First-principles data

Task: estimate the optB88-vdW result for ordered WGe0.75Si1.25 (space group Amm2, no. 38) (remark: doubtful: it includes the strain energy of another functional's geometry).
Answer: formation energy 0.0 eV/atom

Q: What does MACE-MPA-0 (machine-learned potential) give for ordered Ge1.5Si1.5C (space group Pmm2, no. 25) (remark: doubtful: it relaxed to a cell whose proportions differ from the given one's by over 8%)?
A: The volume is 16 Å³/atom.

Task: estimate the r2SCAN result for Cu3Sn(11-20) (space group P6_3/mmc, no. 194) (8.2 Å film).
Answer: density of states within about 0.2 eV of the Fermi level 0.398 states/eV per atom

Task: estimate the r2SCAN result for Tl incorporated on the Sn sublattice (TlSn) in ScCuSnSe2Te (space group Cmcm, no. 63) (1 in 6).
Answer: density of states within about 0.4 eV of the Fermi level 0.158 states/eV per atom

Task: estimate the TM result for neutral Sb on the In site (SbIn) in MnAu7In2Sb2 (space group I4/mmm, no. 139) (24-atom cell) (remark: not the ground state).
Answer: density of states within about 0.4 eV of the Fermi level 0.428 states/eV per atom, spin polarisation near the Fermi level -12.28 %, net spin moment of the cell 9.04 μB and largest spin moment on one atom 4.156 μB

Q: What does HSE06 give for P incorporated on the O sublattice (PO) in spinel Ni2GeO4 (1 in 32)?
A: The theoretical widest gap near the Fermi level is 1.155 eV, the theoretical gap between filled and empty levels is 0.595 eV, the net spin moment of the cell is 31 μB and the largest spin moment on one atom is 1.719 μB.

Task: estimate the PBEsol result for a neutral vacant Ni site (VNi) in PtNiAl2 (space group I-4m2, no. 119) (36-atom cell, from the pure elements).
Answer: formation energy 1.3 eV

Task: estimate the MS-B86bl result for AuAg4(101) (space group I4/mmm, no. 139) (8.5 Å film).
Answer: density of states within about 0.2 eV of the Fermi level 0.304 states/eV per atom

Task: estimate the r2SCAN result for W substituting for Sc in ScNbC2 (space group P63/mmc) (1 in 8).
Answer: lattice constant a 3.194 Å, lattice constant c 10.49 Å, mean distance from the doped site to its 6 nearest neighbours 2.190 Å and change in volume per atom -1.577 %

Q: What does HSE06 give for Zr2AgIn (space group P4/mmm, no. 123)?
A: The theoretical band gap is 0.0 eV.

Q: What does r2SCAN give for H2Al2TeSeO10 (space group C2, no. 5) (remark: doubtful: the cell and its end members may not have kept one structure)?
A: The energy of mixing from HAlTeO5 and HAlSeO5 in the C2/c structure is 6.156 meV/atom.

Q: What does PBEsol give for FeCo3 (space group I4/mmm, no. 139)?
A: The lattice constant a is 3.489 Å and the lattice constant c is 13.98 Å.

Task: estimate the PBEsol result for a slab cut parallel to the (100) plane of ScPd2Cu (about 10 Å thick ({110} on the underlying tetragonal axes), with Au for the outermost Cu).
Answer: density of states within about 0.2 eV of the Fermi level 0.432 states/eV per atom

Q: What does HSE06 give for Ca substituting for K in KAuH3 (space group I4/mmm) (1 in 8) (remark: doubtful)?
A: The net spin moment of the cell is 0.000 μB and the largest spin moment on one atom is 0.000 μB.

Task: estimate the PBEsol result for Cd incorporated on the Al sublattice (Cd_Al) in V2AlC MAX phase (space group P6_3/mmc, no. 194) (1 in 8).
Answer: density of states within about 0.4 eV of the Fermi level 0.560 states/eV per atom

Task: estimate the r2SCAN result for In2AlPSb2 (space group Pm).
Answer: volume 30 Å³/atom

Task: estimate the mTASK result for Te incorporated on the Se sublattice (TeSe) (site 1 of 3) in TaSn2S3Se3 (space group P3m1, no. 156) (1 in 12).
Answer: density of states within about 0.4 eV of the Fermi level 0.216 states/eV per atom

Q: What does HSE06 give for a slab cut parallel to the (110) plane of Hf3SiN (about 10 Å thick (on the ordered crystal's own axes), with Ti for the outermost Hf) (remark: doubtful)?
A: The work function is 3.5 eV.

Task: estimate the HSE06 result for Ga substituting for Al (site 4 of 4) in Mo3Al8 (space group C2/m) (1 in 24) (remark: doubtful: the average over energy may be far from the value at the Fermi level itself, and can even change the other way).
Answer: density of states within about 0.4 eV of the Fermi level 0.075 states/eV per atom

Q: What does HSE06+D3(BJ) give for V4O9N (space group P1, no. 1) (middle pair)?
A: The theoretical gap between filled and empty levels is 1.561 eV.

Q: What does PET-OMat-S (machine-learned potential) give for Mn3Al2B2 (space group Cmmm)?
A: The lowest optical phonon at the zone centre (negative if imaginary) is 149.0 cm⁻¹.

Task: estimate the LDA result for neutral Sc on the vanadium site (Sc_V) in ordered ScVGe0.5Si0.5 (space group P4mm, no. 99) (24-atom cell, from the pure elements) (remark: doubtful: it includes the strain energy of another functional's geometry).
Answer: formation energy -0.1 eV

Task: estimate the r2SCAN result for a neutral Cu vacancy in ScNi4Cu (space group F-43m) (24-atom cell, from the pure elements).
Answer: formation energy 1.4 eV

Task: estimate the rSCAN result for MgAu5Al (space group P4/mmm, no. 123).
Answer: density of states within about 0.4 eV of the Fermi level 0.270 states/eV per atom

Q: What does rVV10 give for a neutral vacant S site (VS) (site 2 of 5) in ordered GaSe0.375S0.625 (space group P3m1, no. 156) (48-atom cell, from the pure elements)?
A: The formation energy is 3.1 eV.

Task: estimate the WC result for Bi incorporated on the Te sublattice (BiTe) (site 2 of 2) in LaY2In3Te6 (space group C2/m, no. 12) (1 in 18) (remark: doubtful: it includes the strain energy of another functional's geometry).
Answer: substitution energy 1.4 eV

Task: estimate the r2SCAN result for Mg23MnB8N24 (space group I4mm, no. 107).
Answer: largest spin moment on one atom 3.937 μB

Q: What does HSE06 give for Au incorporated on the Ag sublattice (AuAg) (next to 4 Ag and 8 Pd) in Pd4Ag3Cu (space group C2/m, no. 12) (1 in 12)?
A: The density of states within about 0.4 eV of the Fermi level is 0.316 states/eV per atom.

Task: estimate the HSE06 result for a neutral vacant Ti site (VTi) (site 3 of 3) in Ti3Nb2CN4 (space group I4mm, no. 107) (50-atom cell, from the pure elements) (remark: doubtful: it includes the strain energy of another functional's geometry).
Answer: formation energy 2.5 eV

Q: What does r2SCAN give for Mg incorporated on the Ca sublattice (MgCa) in CaRuO4 (space group I4_1/amd, no. 141) (1 in 6)?
A: The substitution energy is 2.4 eV.

Q: What does HSE03 give for Pt4GaSn (space group P4/mmm, no. 123)?
A: The density of states within about 0.4 eV of the Fermi level is 0.294 states/eV per atom.

Q: What does PET-OMat-S (machine-learned potential) give for Ag substituting for Sr in Sr2SnO4 (space group Cmce) (1 in 8)?
A: The substitution energy is 6.4 eV.